compound; space group; theory; remark; highest Γ-point phonon frequency [cm⁻¹]
TiRuAgAl; I4̄m2; PET-OMAD-S (machine-learned potential); without LO-TO splitting; 320
Mn2Fe3Al4; P-3m1; PET-OMat-S (machine-learned potential); without LO-TO splitting; 364
Y₃GeTe₂; P3̄m1; PBEsol; without LO-TO splitting; 198
Ti2Sn3S6Se4; C2/m; rVV10; without LO-TO splitting; 355
Rb₂SrSnTe₄; I4̄2m; PBEsol; without LO-TO splitting; 175
TaNiCu; P-6m2; PET-OMat-S (machine-learned potential); without LO-TO splitting; 273
CdMn₂Br₆; P3̄1m; rVV10; without LO-TO splitting; 186
PtNiAgAl₃; P3m1; PBEsol; without LO-TO splitting; 366
Ag₂Cu₇; R3̄; PBEsol; without LO-TO splitting; 233
CrAsTe; P2₁3; PBEsol; without LO-TO splitting; 257
Ba₂PdGe; R3m; PBEsol; without LO-TO splitting; 182
YCu₂As₂; P3̄m1; PBEsol; without LO-TO splitting; 229
Sn₅Se₅S; C2/m; PET-OMAD-S (machine-learned potential); without LO-TO splitting; 165
CrRh₂; I4₁/amd; PET-OMat-S (machine-learned potential); without LO-TO splitting; 240
CoCuIn₃; P3m1; SevenNet-0 (machine-learned potential); without LO-TO splitting; 190
CaAgAsO4; I-4; MACE-MPA-0 (machine-learned potential); without LO-TO splitting; 773
W₅Ag; Cmmm; SevenNet-l3i5 (machine-learned potential); without LO-TO splitting; 196
Sc₃RhGa₂; P4/mmm; PBEsol; without LO-TO splitting; 273
MnCo2Ga8; Cmmm; PET-OMat-S (machine-learned potential); without LO-TO splitting; 296
Ba₄InO; I4₁/a; PBEsol; without LO-TO splitting; 254
Nb₇Ru; I4/mmm; PBEsol; without LO-TO splitting; 247
WNi₂; P6/mmm; PBEsol; without LO-TO splitting; 329
Mg₂PdAu₈; C2/m; PET-OMAD-S (machine-learned potential); without LO-TO splitting; 247
FePd₂Cu; I4/mmm; EAM (force field); without LO-TO splitting; 242
InSbTe₂; R3m; PET-OMat-S (machine-learned potential); without LO-TO splitting; 139
Ca3Pd4Sn2; C2/m; PBEsol; without LO-TO splitting; 217
CrTiZrN₃; I4mm; PET-OMat-S (machine-learned potential); without LO-TO splitting; 613
RhAl₃; P6₃/mmc; PBEsol; without LO-TO splitting; 388
Ca₂Ag; P6̄2m; PBEsol; without LO-TO splitting; 205
CrGaSe₃; Cmc2₁; rVV10; without LO-TO splitting; 268
BaMg₃Ga₂; C2/m; MACE-MPA-0 (machine-learned potential); without LO-TO splitting; 249
RbScTe2; R-3m; PET-OMat-S (machine-learned potential); without LO-TO splitting; 224